| Crystal | Method | Remark | Result |
|---|---|---|---|
| Σ19 (32-50) twin boundary in WC-type TaN | DFT-r2SCAN | not checked against measurements; a lower structure may exist | work of separation relative to the crystal's relaxed free surfaces 4.49 J m-2 |
| Σ83 (119)[1-10] symmetric tilt grain boundary in rock-salt TaC | DFT-r2SCAN | not checked against measurements | work of separation relative to the crystal's relaxed free surfaces 2.22 J m-2; single-crystal cleavage work parallel to the boundary planes 4.26 J m-2 |
| Σ19 (116)[1-10] symmetric tilt grain boundary in diamond-cubic Si | DFT-r2SCAN | not checked against measurements; a lower structure may exist; may depend on the cell's size | work of separation relative to the crystal's relaxed free surfaces 2.91 J m-2 |
| Σ7 (21-30)[0001] symmetric tilt grain boundary in hcp Re | DFT-r2SCAN | not checked against measurements | work of separation relative to the crystal's relaxed free surfaces 5.10 J m-2; single-crystal cleavage work parallel to the boundary planes 6.70 J m-2 |
| Σ15 (5-12)[11-2] symmetric tilt grain boundary in fcc Au | DFT-r2SCAN | not checked against measurements | work of separation relative to the crystal's relaxed free surfaces 1.77 J m-2; single-crystal cleavage work parallel to the boundary planes 2.18 J m-2 |
| (021) twin interface in monoclinic HfO$_{2}$ | DFT-r2SCAN | not checked against measurements | work of separation relative to the crystal's relaxed free surfaces 3.03 J m-2; single-crystal cleavage work parallel to the boundary planes 4.30 J m-2 |
| the Σ89 (13 3 0)[001] symmetric tilt grain boundary in bcc W | DFT-r2SCAN | not checked against measurements | work of separation relative to the crystal's relaxed free surfaces 5.70 J m-2; single-crystal cleavage work parallel to the boundary planes 8.39 J m-2 |
| Σ13 (111) twist grain boundary in fcc Rh | DFT-r2SCAN | not checked against measurements | work of separation relative to the crystal's relaxed free surfaces 3.83 J m-2; single-crystal cleavage work parallel to the boundary planes 4.51 J m-2 |
| (11-23) twin in MoP (WC prototype) | DFT-r2SCAN | not checked against measurements | work of separation relative to the crystal's relaxed free surfaces 3.10 J m-2; single-crystal cleavage work parallel to the boundary planes 5.02 J m-2 |
| (21-32) twin boundary in hcp Os | DFT-r2SCAN | not checked against measurements | work of separation relative to the crystal's relaxed free surfaces 5.74 J m-2; single-crystal cleavage work parallel to the boundary planes 8.31 J m-2 |
| Σ25 (534)[11-2] symmetric tilt grain boundary in rock-salt TiN | DFT-r2SCAN | not checked against measurements | work of separation relative to the crystal's relaxed free surfaces 3.90 J m-2; single-crystal cleavage work parallel to the boundary planes 6.39 J m-2 |
| (32-53) twin boundary in hcp Zr | DFT-r2SCAN | not checked against measurements; r2SCAN puts another bulk phase lower; a lower structure may exist; may depend on the cell's size | work of separation relative to the crystal's relaxed free surfaces 3.04 J m-2 |
| Σ21 (4-21)[11-2] symmetric tilt grain boundary in rock-salt MgO | DFT-r2SCAN | not checked against measurements | work of separation relative to the crystal's relaxed free surfaces 2.61 J m-2; single-crystal cleavage work parallel to the boundary planes 4.99 J m-2 |
| Σ59 (7-13)[11-2] symmetric tilt grain boundary in diamond-cubic C | DFT-r2SCAN | not checked against measurements | work of separation relative to the crystal's relaxed free surfaces 5.77 J m-2; single-crystal cleavage work parallel to the boundary planes 10.30 J m-2 |
| (101) twin interface in beta-Ga$_{2}$O$_{3}$ | DFT-r2SCAN | not checked against measurements | work of separation relative to the crystal's relaxed free surfaces 3.08 J m-2; single-crystal cleavage work parallel to the boundary planes 3.35 J m-2 |
| (311) twin boundary in rutile SnO2 | DFT-r2SCAN | not checked against measurements | work of separation relative to the crystal's relaxed free surfaces 2.47 J m-2; single-crystal cleavage work parallel to the boundary planes 3.50 J m-2 |
| Σ21 (4-21)[11-2] symmetric tilt grain boundary in rock-salt ZrN | DFT-r2SCAN | not checked against measurements | work of separation relative to the crystal's relaxed free surfaces 2.64 J m-2; single-crystal cleavage work parallel to the boundary planes 4.78 J m-2 |
| Σ51 (1 1 10)[1-10] symmetric tilt grain boundary in bcc Nb | DFT-r2SCAN | not checked against measurements | work of separation relative to the crystal's relaxed free surfaces 4.25 J m-2; single-crystal cleavage work parallel to the boundary planes 5.05 J m-2 |
| [010](501) symmetric tilt grain boundary in C11b-type WSi$_{2}$ | DFT-r2SCAN | not checked against measurements | work of separation relative to the crystal's relaxed free surfaces 4.01 J m-2; single-crystal cleavage work parallel to the boundary planes 5.58 J m-2 |
| Σ13 (320)[001] symmetric tilt grain boundary in rock-salt TiC | DFT-r2SCAN | not checked against measurements | work of separation relative to the crystal's relaxed free surfaces 4.02 J m-2; single-crystal cleavage work parallel to the boundary planes 6.48 J m-2 |
| (111) twin interface in monoclinic ZrO$_{2}$ | DFT-r2SCAN | not checked against measurements | work of separation relative to the crystal's relaxed free surfaces 1.72 J m-2; single-crystal cleavage work parallel to the boundary planes 2.70 J m-2 |
| Σ77 (645)[11-2] symmetric tilt grain boundary in fcc Al | DFT-r2SCAN | not checked against measurements | work of separation relative to the crystal's relaxed free surfaces 1.45 J m-2; single-crystal cleavage work parallel to the boundary planes 2.03 J m-2 |
| (11-22) twin interface in WC with the WC-type structure | DFT-r2SCAN | not checked against measurements | work of separation relative to the crystal's relaxed free surfaces 4.94 J m-2; single-crystal cleavage work parallel to the boundary planes 8.52 J m-2 |
| Σ83 (992)[1-10] symmetric tilt grain boundary in bcc Ta | DFT-r2SCAN | not checked against measurements; may depend on the cell's size | work of separation relative to the crystal's relaxed free surfaces 4.27 J m-2 |
| Σ13 (320)[001] symmetric tilt grain boundary in diamond-cubic Ge | DFT-r2SCAN | not checked against measurements | work of separation relative to the crystal's relaxed free surfaces 1.86 J m-2; single-crystal cleavage work parallel to the boundary planes 2.40 J m-2 |
| the (10-13)[1-210] symmetric tilt grain boundary in AlB2-type TiB2 | DFT-r2SCAN | not checked against measurements | work of separation relative to the crystal's relaxed free surfaces 5.27 J m-2; single-crystal cleavage work parallel to the boundary planes 7.96 J m-2 |
| Σ21 (111) twist grain boundary in fluorite NiSi2 | DFT-r2SCAN | not checked against measurements | work of separation relative to the crystal's relaxed free surfaces 1.54 J m-2; single-crystal cleavage work parallel to the boundary planes 2.27 J m-2 |
| CSL Σ3 asymmetric tilt grain boundary (44-5)/(-2-27), common axis [1-10], in fcc iridium | DFT-r2SCAN | not checked against measurements | work of separation relative to the crystal's relaxed free surfaces 4.44 J m-2; single-crystal cleavage work parallel to the boundary planes 5.87 J m-2 |
| Σ3 (111)[1-10] symmetric tilt grain boundary in bcc Fe | DFT-r2SCAN | not checked against measurements; r2SCAN probably overstates its magnetism; a lower structure may exist | work of separation relative to the crystal's relaxed free surfaces 4.14 J m-2 |
| rutile TiO$_{2}$ (111)[1-10] symmetric tilt grain boundary | DFT-r2SCAN | not checked against measurements; may depend on the cell's size | work of separation relative to the crystal's relaxed free surfaces 2.74 J m-2 |